{"formula": "OH-terminated amorphous SiO2 (4.1 OH nm⁻²)", "case": "MoO2Cl2 adsorbed on a full inhibitor layer of phenylphosphonic acid (bound by PhPO3H2 + OH* → PC6H6O3* + H2O; 3.4 per nm²), less one molecule per cell,, 1.45 nm² periodic slab model", "xc": "transition-state theory on optB88-vdW//r2SCAN+rVV10", "remark": "not checked against measurements; one patch of a glass that a learned potential made; the slab has a lower form; with estimated vibrations", "Arrhenius E_des for intact molecular desorption at 400 °C [eV]": 1.40, "log10 of the molecular desorption rate constant in s⁻¹ at 250 °C": 4.6, "log10 of the molecular desorption rate constant in s⁻¹ at 400 °C": 7.6, "log10 of the molecular desorption rate constant in s⁻¹ at 550 °C": 9.5}
{"formula": "bare (0001) face of ruthenium", "case": "HfCl4 adsorbed on a full inhibitor layer of p-toluidine (bound by toluidine → C7H8N* + ½ H2; 1.9 per nm²), less one molecule per cell,, 1.57 nm² periodic slab model", "xc": "transition-state theory on optB88-vdW//r2SCAN+rVV10", "remark": "not checked against measurements; with estimated vibrations", "Arrhenius E_des for intact molecular desorption at 250 °C [eV]": 2.58, "log10 of the molecular desorption rate constant in s⁻¹ at 150 °C": -13.2, "log10 of the molecular desorption rate constant in s⁻¹ at 250 °C": -7.3, "log10 of the molecular desorption rate constant in s⁻¹ at 350 °C": -3.3}
{"formula": "bare (110) face of tungsten", "case": "bis(acetylacetonato)dioxomolybdenum adsorbed on a full inhibitor layer of aniline (bound by aniline → C6H6N* + ½ H2; 2.7 per nm²), 1.48 nm² periodic slab model", "xc": "transition-state theory on rev-vdW-DF2//r2SCAN+rVV10", "remark": "not checked against measurements; with estimated vibrations", "Arrhenius E_des for intact molecular desorption at 250 °C [eV]": 2.43, "log10 of the molecular desorption rate constant in s⁻¹ at 150 °C": -6.1, "log10 of the molecular desorption rate constant in s⁻¹ at 250 °C": -0.5, "log10 of the molecular desorption rate constant in s⁻¹ at 350 °C": 3.2}
{"formula": "amorphous Si3N4 with surface densities of 4.3 NH2 and 4.3 NH per nm²", "case": "HfCl4 adsorbed on a full inhibitor layer of phenol (bound by phenol → C6H5O* + H*; 1.7 per nm²), less one molecule per cell,, 1.16 nm² periodic slab model", "xc": "transition-state theory on HSE06-D3(BJ)//r2SCAN+rVV10", "remark": "not checked against measurements; one patch of a glass that a learned potential made; the slab has a lower form; with estimated vibrations", "Arrhenius E_des for intact molecular desorption at 250 °C [eV]": 2.24, "log10 of the molecular desorption rate constant in s⁻¹ at 150 °C": -7.9, "log10 of the molecular desorption rate constant in s⁻¹ at 250 °C": -2.8, "log10 of the molecular desorption rate constant in s⁻¹ at 350 °C": 0.6}
{"formula": "HfO2 (amorphous, bare surface)", "case": "tricarbonyl(trimethylenemethane)ruthenium adsorbed on a full inhibitor layer of (dimethylamino)trimethylsilane (bound by SiMe3(NMe2) → SiC3H9* + C2H6N*; 0.8 per nm²), 1.19 nm² periodic slab model", "xc": "transition-state theory on HSE06-D3(BJ)//r2SCAN+rVV10", "remark": "not checked against measurements; one patch of a glass that a learned potential made; with estimated vibrations", "Arrhenius E_des for intact molecular desorption at 250 °C [eV]": 1.07, "log10 of the molecular desorption rate constant in s⁻¹ at 150 °C": 5.0, "log10 of the molecular desorption rate constant in s⁻¹ at 250 °C": 7.5, "log10 of the molecular desorption rate constant in s⁻¹ at 350 °C": 9.1}
{"formula": "clean (100) surface of TiN", "case": "tricarbonyl(trimethylenemethane)ruthenium adsorbed on a full inhibitor layer of 1,2-ethanedithiol (bound by ethanedithiol → C2H5S2* + ½ H2; 3.4 per nm²), less one molecule per cell,, 1.78 nm² periodic slab model", "xc": "transition-state theory on rev-vdW-DF2//r2SCAN+rVV10", "remark": "not checked against measurements; the reference layer relaxed to a lower form; with estimated vibrations", "Arrhenius E_des for intact molecular desorption at 250 °C [eV]": 0.73, "log10 of the molecular desorption rate constant in s⁻¹ at 150 °C": 10.6, "log10 of the molecular desorption rate constant in s⁻¹ at 250 °C": 12.3}
{"formula": "Co native oxide surface model: wurtzite CoO(0001), 5.7 OH/nm², all bridging", "case": "bis(ethylcyclopentadienyl)ruthenium adsorbed on a full inhibitor layer of 3-hexyne (bound by hexyne + H* → C6H11*; 2.8 per nm²), 1.40 nm² periodic slab model", "xc": "transition-state theory on optB88-vdW//r2SCAN+rVV10", "remark": "not checked against measurements; this method nearly closes the oxide's gap; with estimated vibrations", "Arrhenius E_des for intact molecular desorption at 250 °C [eV]": 0.75, "log10 of the molecular desorption rate constant in s⁻¹ at 150 °C": 9.3, "log10 of the molecular desorption rate constant in s⁻¹ at 250 °C": 11.0, "log10 of the molecular desorption rate constant in s⁻¹ at 350 °C": 12.2}
{"formula": "bare (110) face of molybdenum", "case": "MoO2Cl2 adsorbed on a full inhibitor layer of benzenethiol (bound by PhSH → C6H5S* + ½ H2; 2.0 per nm²), less one molecule per cell,, 1.54 nm² periodic slab model", "xc": "transition-state theory on optB88-vdW//r2SCAN+rVV10", "remark": "not checked against measurements; with estimated vibrations", "Arrhenius E_des for intact molecular desorption at 400 °C [eV]": 4.22, "log10 of the molecular desorption rate constant in s⁻¹ at 250 °C": -22.5, "log10 of the molecular desorption rate constant in s⁻¹ at 400 °C": -13.4, "log10 of the molecular desorption rate constant in s⁻¹ at 550 °C": -7.7}